Computed values

Task: estimate the HSE06 result for a phosphorus atom occupying a carbon lattice site (P_C) (site 4 of 5) in monoclinic niobium tungsten carbide (Nb4W2C5) (space group C2) (substituted fraction x = 1/15) (remark: doubtful: it includes the strain energy of another functional's geometry).
Answer: substitution energy 1.83 eV

Task: estimate the r2SCAN result for a lithium atom occupying a gold lattice site (Li_Au) (12-fold site) in tetragonal Mg-Au-Bi compound MgAu5Bi (space group P4/mmm) (substituted fraction x = 1/20).
Answer: substitution energy -0.75 eV

Q: What does PBEsol give for a zinc atom occupying a copper lattice site (Zn_Cu) in trigonal yttrium scandium copper oxide (YScCu2O4) (space group P-3m1) (substituted fraction x = 1/8)?
A: The substitution energy is 0.83 eV.

Task: estimate the PBEsol result for Na substituting for K in Rb2KAg3Sb2 (space group R-3m) (1 in 4).
Answer: substitution energy 0.65 eV